formula & space group & system & theory & remark & E$_{surf}$ [J/m2] \\
\hline
orthorhombic Al$_{20}$LuGd$_{11}$O$_{48}$ & #22 & (011) surface & r²SCAN & - & 1.69 \\
Ta2N & P-31m & (10-10) surface & r²SCAN+rVV10 & - & 3.35 \\
monoclinic Pt$_8$S$_7$O$_{32}$Se & #5 & (22$\bar{1}$) surface & r²SCAN & may be polar & 0.45 \\
orthorhombic BiSb$_3$O$_4$Br$_4$ & #38 & (013) surface & r²SCAN+rVV10 & - & 0.39 \\
triclinic Sn$_7$Be$_8$TiAs$_{12}$P$_4$ & #1 & (2$\bar{1}$0) surface & r²SCAN & may be polar & 0.88 \\
orthorhombic CuBaO$_2$ & #63 & (130) surface & r²SCAN & - & 0.71 \\
triclinic W$_2$Ca$_2$SrBa$_3$O$_{12}$ & #1 & (011) surface & r²SCAN & - & 1.19 \\
spinel In$_2$HgS$_4$ & - & (210) surface & r²SCAN & - & 0.49 \\
double perovskite PtZnLa$_2$O$_6$ & - & (011) surface & r²SCAN & may be polar & 1.75 \\
orthorhombic V$_2$SrO$_5$ & #59 & (031) surface & r²SCAN+rVV10 & - & 1.18 \\
Hf2MoSi2 & P4/mbm & (310) surface & r²SCAN & - & 2.50 \\
orthorhombic WHfO$_4$ & #65 & (110) surface & r²SCAN & - & 1.50 \\
Zn4Te3Se & P-43m & (331) surface & r²SCAN & - & 0.44 \\
triclinic ZnCu$_2$SiSeS$_3$ & #1 & (011) surface & r²SCAN & - & 0.49 \\
tetragonal AlGa$_2$Ti$_4$Ge$_5$ & #119 & (118) surface & GGA-PBEsol & - & 1.59 \\
Na2In2GeSe6 & Cc & (111) surface & r²SCAN+rVV10 & - & 0.43 \\